At the DFT-r2SCAN level, Mg₃HfZr₁₂ (P4/mmm, no. 123) shows a density of states at the Fermi level of 1.06 per eV per atom.

At the DFT-r2SCAN level, Ce₄US₁₀ (I4/m, no. 87) shows a U spin moment magnitude (with SOC) of 1.57 μB and a net μ_spin (SOC) of 1.82 μB per formula unit.

According to r²SCAN+rVV10, FrKSb3 (Fmmm) has a Fermi-level density of states g(EF) in the presence of SOC of 0.04 per eV per atom.

According to DFT-r2SCAN, Er2Be2GeO7 (P-421m) has a Bader partial charge averaged over Er sites of 2.25 e, a Bader partial charge averaged over Be sites of 1.75 e, a Bader partial charge averaged over Ge sites of 2.49 e and a Bader partial charge averaged over O sites of -1.50 e.

At the r²SCAN+U level, InCrTeO₆ (P3̄1c, no. 163) shows a largest sphere-integrated spin magnetic moment of 2.41 μB.

At the r²SCAN+rVV10 level, C₃₂H₂₆O₈ (P1̄, no. 2) shows a valence-band separation Ev1 − Ev2 of 0.16 eV.

At the DFT-r2SCAN level, Hg₂CdO₂(SO₄) (P1̄, no. 2) shows an EFG Vzz (Cd) of -4.60 ×10²¹ V/m², an asymmetry parameter η of the Cd EFG tensor of 0.80, an EFG Vzz (S) of -1.14 ×10²¹ V/m², an asymmetry parameter η of the S EFG tensor of 0.36, an abs(CQ) for S of 1.92 MHz and a max. NQR freq. (S) of 0.978 MHz.

According to r²SCAN+rVV10, C₁₃H₁₄Cl₂N₄OZn (P2/c, no. 13) has a bulk modulus divided by modulus of rigidity of 2.56, a longitudinal speed of sound of 3.52 km/s, a transverse sound velocity of 1.78 km/s, an average sound velocity of 2.00 km/s, a Debye temperature (ΘD) of 276 K and an amorphous limit of the lattice thermal conductivity of 0.85 W/m·K.